Calculated properties

CdPt3O6 (space group Cmmm) by r2SCAN meta-GGA => bulk modulus B 220 GPa
PdPtSi (palladium platinum silicide) (space group I-4m2) by r2SCAN meta-GGA => bulk modulus B 201 GPa
intermetallic ScHfCuAl3 (space group R3m) by r2SCAN meta-GGA => bulk modulus B 115 GPa
Hf5Ge3Si (space group P63/mcm) by r2SCAN meta-GGA => bulk modulus B 141 GPa
Rh5Bi8 (space group C2/m) by r2SCAN+rVV10 => bulk modulus B 84 GPa
Mg3GeS4 (space group Pm-3m) by r2SCAN+rVV10 => bulk modulus B 79 GPa
GaCl2F (space group Immm) by r2SCAN+rVV10 => bulk modulus B 35 GPa
Li7Sr8Mg3Ga8Al14N31 (space group P1) by r2SCAN meta-GGA => bulk modulus B 126 GPa